Simulation summary

[r2SCAN] an O vacancy with added 2 H near the interface of amorphous HfO2 on amorphous InGaZnO4, 0.8 Å into the amorphous InGaZnO4 from interface 1 (remark: one site in one model; a nearby site is lower; a lower state of another sort isn't counted; includes a wider rearrangement of the stack; a lower structure may be missing; the passivant doesn't stay bonded at the defect; not checked against measurements): binding energy (positive if bound) relative to 2 separate atoms of interstitial H 5.8 Å into the amorphous InGaZnO4 (Fermi level at the VBM of amorphous InGaZnO4) = -0.58 eV, binding energy (positive if bound) relative to 2 separate atoms of interstitial H 5.8 Å into the amorphous InGaZnO4 (Fermi level at mid-gap of amorphous InGaZnO4) = -0.58 eV, binding energy (positive if bound) relative to 2 separate atoms of interstitial H 5.8 Å into the amorphous InGaZnO4 (Fermi level at the CBM of amorphous InGaZnO4) = -0.58 eV